Crystal; Symmetry; System; Theory; Remark; Result
polar Pca2₁ Hf0.5Zr0.5O2 with cation-site fractions of 6.25% La and 3.12% W; -; relaxed lattice parameters and positions (zero stress), one Zr15Hf14La2WO64 SQS, no configurational averaging; r2SCAN+rVV10; -; "volumetric mass density 8.111 g cm⁻³; effective phonon frequency of the polar modes 290 1/cm"
pre-reaction complex of the gas-phase insertion WBr5 + SiF2 → W(SiBrF2)Br4; -; doublet state; PW6B95-D3(BJ)//ωB97X-D3(BJ); "not checked against measurements; strong spin-orbit coupling is left out"; relative enthalpy at 298 K (vs. separated reactants) -35.0 kJ/mol
amorphous In-Ga-Zn-O (In:Ga:Zn = 1:3:2); -; "Zn atom (bonded to 4 O; 3.79 Å from the defect) at interstitial H (charge -1; as H on metal; nearest metals Zn at 1.6 Å, Ga at 1.9 Å, Ga at 2.7 Å, Zn at 2.7 Å and Zn at 3.6 Å)"; LAK on r2SCAN geometries; "such values missed their lab check; a learned potential made the glass; usually not the lowest form at this charge"; QCC C_Q for Zn-67 7.2 MHz
In-substituted polar orthorhombic HfO2 with In on 6.25% of cation sites and 1.56% of the O sites vacant to compensate it; -; (001) film, -2% biaxial strain, Hf30In2O63 SQS cell, homogeneous polarization switching with polar and spacer layers interchanged; DFT-LDA; not checked against measurements; "polarization switching barrier 62.0 meV per formula unit; reaction energy of polarization switching, E_final − E_initial, without dopant rearrangement 14.4 meV per formula unit; ½ΔP on switching, c-axis component 57.5 μC/cm²"
gaseous Hf(NHtBu)(OMe)2; -; name: (tert-butylamido)dimethoxohafnium; ωB97M-V//ωB97X-D3(BJ); not checked against measurements; adiabatic EA 0.28 eV
bixbyite O3Y2; -; (F_{O} + Ge_{Y}) complex, charge -1, spin 1/2, on the Y site with 6 O at a mean 2.28 Å, about C1 symmetry, nucleus: Y with 1 F at 2.22 Å and 5 O at 2.23 to 2.34 Å, 3.48 Å from the atom with the most spin; HSE06 hybrid DFT; the isotropic part lacks core polarization; "⁸⁹Y principal hyperfine coupling constant (smallest in magnitude) -8.74 MHz; ⁸⁹Y principal hyperfine coupling constant (intermediate in magnitude) -9.06 MHz; ⁸⁹Y HFC principal value (largest in magnitude) -14.0 MHz"
Nb; No. 229; Ir_{i} center; optB86b-vdW on r2SCAN geometries; not checked against measurements; heat of solution of Ir from bulk iridium 2.15 eV
Ge (Fd-3m) with Mg on 3.12% of the Ge sites (1.4×10²¹ cm⁻³); -; periodic array of neutral dopants, at the undoped r2SCAN lattice, no spin-orbit coupling, conduction band edge taken at L; TASK on r2SCAN geometries; "the same calculation in HSE06 missed its lab check; the band edge that is followed isn't the host's outermost in this method"; calculated energy gap change due to doping, between the band edges of host character -0.198 eV
single Ta atom inserted into an amorphous SiN:H network with 20 at.% H; -; charge state +2, EF at midgap, averaged over the lowest-energy site of each cell; r2SCAN meta-GGA; "not checked against measurements; the glass is a bond-switching model; the glass settled further in some cells"; "heat of solution relative to bulk Ta 3.31 eV; solution energy relative to an isolated Ta atom -4.60 eV"
amorphous In-Ga-Zn-O (In:Ga:Zn = 1:1:4); -; O atom (bonded to 1 In, 1 Ga and 2 Zn at 1.87 to 2.28 Å), no defects, quench #6; HSE06 on r2SCAN geometries; "such values missed their lab check; a learned potential made the glass"; electric quadrupole coupling constant C_Q of the O-17 nucleus 1.53 MHz
surface reaction AlCl3(ads) → AlCl2(ads) + Cl(ads) on Al/Ir-terminated IrAl(110) with 15.6 Ir adatoms per nm²; -; supercell area of 1.02 nm²; optB88-vdW//rev-vdW-DF2; the same calculation in rev-vdW-DF2 missed its lab check on clean surfaces' barriers; transition-state level on the energy profile, with the gas-phase reactant as zero -2.01 eV
gaseous Ru(CO)(tBu-dad)⁺; -; rearranged, cation of: carbonyl(1,4-di-tert-butyl-1,4-diazabutadiene)ruthenium; ωB97M-V//ωB97X-D3(BJ); -; multiplicity of the most stable spin state 2